formula; symmetry; system; method; remark; result
Nb4GaGeC2; P-6m2, no. 187; -; DFT-r2SCAN; -; "crystallographic density Dx 7.75 g/cm³; decomposition energy (negative if stable) 21 meV/atom; atomization energy per atom 6.55 eV/atom; electronic density of states at the Fermi level N(EF) 0.34 per eV per atom"
Nb18VGa11; C2, no. 5; -; DFT-PBEsol; -; E_f -0.3 eV/atom
Sc4TiN4; R-3m, no. 166; (10-17) surface; DFT-r2SCAN; -; work function 2.8 eV
Ca2In2O5; Pnma, no. 62; -; HSE06 with spin-orbit coupling where it matters, over all directions; -; CBM effective mass 0.38 m0
hafnia; Pbcn, no. 60; -; DFT-HSE06; -; magnetic moment per atom 0.0 Bohr magnetons per atom
Fe7InN2; Fm-3m, no. 225; B interstitial; DFT-r2SCAN; -; "interstitial boron binding energy -1.38 eV; relaxation volume of one B interstitial 4.2 Å³; difference in total cell magnetic moment (with minus without one interstitial B atom) -1.94 μ_B"
BaTm2O4; Cmcm; Zn on Tm's site; the study of a defect (r2SCAN, against HSE06's band edges, with one trapped carrier's self-interaction removed); -; "defect formation energy at mid-gap under the most favorable growth conditions 0.56 eV; defect formation energy at mid-gap on the lowest-energy site under the most favorable growth conditions 0.56 eV"
PbZnC8O8N12H20Cl4; P-1, no. 2; -; HSE06+D3; -; volume per atom 11 A^3/atom
Y3HfO6; P21/m, no. 11; -; DFT-r2SCAN; -; "crystallographic density Dx 6.86 g/cm³; decomposition energy (negative if stable) 194 meV/atom; atomization energy per atom 7.16 eV/atom"
ZrSi26C27; F-43m, no. 216; -; r2SCANh; -; calculated bandgap energy 2.4 eV
Ta2Mo2C3; C2/m, no. 12; single silver impurity atom; DFT-r2SCAN; -; "solution energy of Ag on the Mo site 2.68 eV; E_sol(Ag_Mo) at the solubility limit 2.68 eV; relaxation volume of Ag on the Mo site 3.3 Å³"
KRuP; P4/nmm, no. 129; -; r2SCAN+rVV10; -; "shear elastic modulus 15 GPa; Young's modulus of elasticity 36 GPa"
Zr2TcAl3; P63/mmc, no. 194; -; DFT-r2SCAN; -; K0 143 GPa
TaVC; P21/m; -; DFT-r2SCAN; -; "shear elastic modulus 128 GPa; Young's modulus of elasticity 328 GPa"
TbSbTe3; R3m; -; r2SCAN+rVV10; -; "crystallographic density Dx 6.59 g/cm³; decomposition energy (negative if stable) 30 meV/atom"
La2Fe2Ge2N; C2/m, no. 12; -; DFT-r2SCAN; -; magnetic moment per atom 0.0 Bohr magnetons per atom
rhombohedral cadmium titanium oxide; -; (01-12) surface; DFT-r2SCAN; on (01−12), next to Cd and O; final-state energy for H2 dissociation onto adjacent sites (r2SCAN) -0.47 eV
EuCu2Al3; P6/mmm, no. 191; (10-10) surface; PET-MAD, on structures that it relaxed and DFT didn't; on the EuAl side of (10−10), next to Al, Cu and Eu; co-adsorption energy of neighbouring N2 fragments from a machine-learning interatomic potential at its own optimised geometries -0.90 eV
LiPd6Pb; P63/mmc, no. 194; -; DFT-r2SCAN; -; magnetic moment per atom 0.0 Bohr magnetons per atom
CsScS2; P63/mmc, no. 194; -; DFT-HSE06; -; calculated bandgap energy 2.7 eV
Mn11Pd21; P4/mmm, no. 123; -; DFT-r2SCAN; -; K0 152 GPa
Sr5Ga6O14; P21/c, no. 14; Al interstitial; r2SCAN, against HSE06's band edges; -; deepest defect level measured from the nearest band edge 1.84 eV
Ho2TeSe2; Immm, no. 71; -; r2SCAN+rVV10; -; "crystallographic density Dx 6.62 g/cm³; decomposition energy (negative if stable) 14 meV/atom"
PtSnO4; I41md; (301) surface; DFT-r2SCAN; may be polar; surface energy per unit area 1.8 J/m^2